* Pd₄Zr₃Sb₄ [I4̄2m], neutral Sb self-interstitial, 33-atom supercell, referenced to the pure elements: DFT-PBEsol formation energy 1.7 eV
* CsFeF4 [P4/nmm], Ba substituting for Cs (site 2 of 2), 1 in 4: revPBE0 (remark: not the ground state; doubtful: the cell's symmetry or starting geometry may have kept it from a lower structure) calculated widest gap near the Fermi level 2.811 eV, calculated gap between filled and empty levels 0.000 eV
* Mg3MnO4 [I4/mmm], (100) surface, 4.3 Å film: hybrid DFT (HSE06) (remark: not the ground state) net magnetic moment 0.6 μB per atom
* Cu₂Au₃Zr₃ [P6̄2m]: DFT-PBEsol elastic constant C33 162.7 GPa, elastic constant C44 60.32 GPa, Poisson's ratio (Hill average) 0.353, longitudinal speed of sound in a polycrystal 4.264 km/s, transverse speed of sound in a polycrystal 2.034 km/s, elastic Debye temperature 262.1 K
* MoZrN₂ [P6̄m2], S-on-N substitution (next to 3 Mo and 2 Zr), substituted fraction x = 1/16: HISS density of states within about 0.4 eV of the Fermi level 0.270 states/eV per atom
* Ga4SeS3 [P-6m2], Pb substituting for Ga (site 4 of 4), 1 in 24: r2SCAN+rVV10 calculated widest gap near the Fermi level 0.326 eV, calculated gap between filled and empty levels 0.137 eV
* La4PdZn [P4/mcc], (101) surface, 9.3 Å film: DFT-PBEsol density of states within about 0.2 eV of the Fermi level 1.360 states/eV per atom
* Al₂GaCu₃Se₆ [C2], P-on-Se substitution (site 4 of 6), substituted fraction x = 1/12: DFT (LDA) (remark: doubtful: it includes the strain energy of another functional's geometry) substitution energy 1.0 eV
* NiV₂Si₂(001) surface [C2/m], 22.8-Å-thick slab: DFT-PBEsol calculated band gap 0.0 eV
* ordered InSe₀.₈₇₅S₀.₁₂₅ [P3m1], neutral S-on-Se antisite defect (site 5 of 7), 48-atom supercell, referenced to the pure elements: r2SCAN+D3(BJ)-ATM (remark: doubtful: it includes the strain energy of another functional's geometry) formation energy -0.2 eV
* ordered Ga₀.₂₅Al₀.₇₅P₀.₅Sb₀.₅ [Cm], Te-on-Sb substitution (site 2 of 2), substituted fraction x = 1/12: DFT (r2SCAN) (remark: doubtful) substitution energy 0.2 eV
* ordered Zr₀.₇₅Ti₀.₂₅NiGe [P4̄3m]: DFT-PBEsol volume 16 Å³ per atom
* rhombohedral perovskite GaLaO₃, Ta-on-La substitution, substituted fraction x = 1/8: TASK calculated widest gap near the Fermi level 3.712 eV [expt.: undoped GaLaO3 (orthorhombic perovskite, Pnma): band gap 4.4 eV]
* Co4GaSe8 [I-4m2], Te substituting for Se (4-fold site), 1 in 16: r2SCAN+rVV10 substitution energy 0.6 eV
* Fe₂ThGe₂(101) surface [I4/mmm], 11.3-Å-thick slab: DFT-PBEsol density of states within about 0.2 eV of the Fermi level 0.782 states/eV per atom, spin polarisation near the Fermi level -35.21 %, largest spin moment on one atom 1.806 μB
* VTaHf [P3m1]: PBEsol+SOC net magnetic moment 0.1 μB per atom
* tetragonal AgCsCl₂(100) surface, 12.4-Å-thick slab: DFT (r2SCAN) electron affinity 2.6 eV
* NbCo2Ni2Ag [Imm2]: PBEsol+DMFT largest lasting moment of a d shell in the paramagnet 0.394 μB, largest instantaneous moment of a d shell 1.761 μB, mass enhancement of the quasiparticles 1.624
* PdAg4Sn [C2/m], (010) surface, 4.3 Å film: optB88-vdW (remark: doubtful: it includes the strain energy of another functional's geometry) surface energy 0.9 J/m²
* Y2FeCo3 [P63/mmc], (10-10) surface, 13.2 Å film: HISS calculated band gap 0.0 eV
* Sr4BiBr5 [C2/m], neutral Br vacancy (site 2 of 3), 30-atom cell, from the pure elements: hybrid DFT (HSE06) (remark: doubtful: it includes the strain energy of another functional's geometry) formation energy 4.3 eV
* YSr₂S₃(101̄0) surface [P3̄m1], 10.5-Å-thick slab: hybrid DFT (HSE06) calculated band gap 0.0 eV
* Ru4Co, (0001) film, about 11 Å thick ({111} on the underlying cubic axes), with Cu for the outermost Ru: DFT (LDA) (remark: doubtful) net magnetic moment 0.2 μB per atom
* GaRaAs [P3m1], neutral Ga-site vacancy, 27-atom supercell, referenced to the pure elements: PET-MAD-S 1.6 (machine-learned potential) formation energy -0.2 eV